Computed values

Ca2NiN2 (C2/m, No. 12)
functional: GGA-PBEsol
formation energy per atom: -0.70 eV per atom